Computed values

crystal; space group; case; expt.; functional; remark; net magnetization [Bohr magnetons per atom]
Au1 Co7; Fm-3m; -; -; BEEF-vdW; -; 1.51
Co4 Mn3 Pt1; P-4m2; +3% shear strain between [100] and [001]; -; DFT (PBEsol); doubtful: a reported test of magnetic order or of stability may not show what is said of it; 0.25
Fe1 S5 Te1 V2; Cm; -; -; DFT-LDA; -; 0.21
O7 Si2 Ti2; C2/m; +1.5% uniaxial strain along [010]; -; r2SCAN meta-GGA; doubtful: it relaxed to a cell whose proportions differ from the given one's by over 8%; 0.18
Au1 Fe2 N1 W1; P4/mmm; on the lattice of CrFe2AuN; -; DFT-LDA; -; 0.43
Fe8Au; Immm; spins ferromagnetic; -; DFT-LDA; -; 2.22
HfMoVTe6; P3m1; -; -; optB88-vdW; -; 0.14
CaCrRh2; P4/mmm; -; -; DFT (PBEsol); -; 0.50
MoTlOCl4; C2; +1% uniaxial strain along [001]; -; TASK; -; 0.14
PtFeP2; P21/m; -; -; SCAN+rVV10; -; 0.11
Mn1 O6 Pd1 Pt1; P-31c; spins alternating (0001) planes; -; DFT (PBEsol); -; 0.00
Co4 Ru1 Si5; Cmmm; -; -; DFT (PBEsol); -; 0.17
VAu4; C2/m; -; VAu4 (phase not stated): saturation moment per atom = 0.166 μB (4.2 K, at 44 kOe, ordered by annealing under compression); v2-sregTM; -; 0.00
Ba1 O6 Rh1 Sc1; P-31c; -; -; BEEF-vdW; -; 0.22
Cd2Mn2SSe3; P1; -; -; PBEsol+SOC; -; 0.00
Co1 Fe3 Ni8; Cmmm; -; -; HSE06 hybrid DFT; -; 1.48
Mo3 Se7 Te1 V1; P3m1; -; -; r²SCAN+D3(BJ); -; 0.08
Ag1 Co2 Ni5; P2; +1.5% biaxial strain in the (001) plane; -; BLYP; -; 0.79
Mn1 Zn1; P4/mmm; on the lattice of MnAl; -; WC; -; 1.46
Cr1 H6 La1; R-3m; -; -; DD-r²SCANH; not the ground state; 0.38
Fe5 Pd4 Ru1; Cmmm; -; -; r2SCAN meta-GGA; -; 1.72
Ag1 Ho1 O2; R-3m; on the lattice of NaHoO2; -; DFT-LDA; -; 1.00
Cd1 Cu1 O4 Zn2; P3m1; -; -; r²SCAN+rVV10; -; 0.12
RhNiAl; P3m1; -; -; PBEsol+SOC; doubtful; 0.08
Br5 Cs2 Ir1; P4/mmm; -; -; r2SCAN meta-GGA; -; 0.03
Cu1 Mn1 O2; P-1; -; -; MS2; -; 0.00
Ir1 Mo2 O6; P-3m1; at 2.5 GPa; -; r²SCAN+SOC; not the ground state; 0.43
WRh2Co; Ama2; -; -; HSE12; -; 0.44
F1 S1 Sm1; P4/nmm; at 8 GPa; -; r2SCAN meta-GGA; -; 1.67
C14H26NiO6; P-1; -; -; LDA+U; -; 0.04
Nb3 Ni1 Ru4; I4/mmm; -; -; DFT (PBEsol); -; 0.04
Mn2 Mo1 Ni1 O6; R3; -; -; DFT (PBEsol); doubtful; 0.72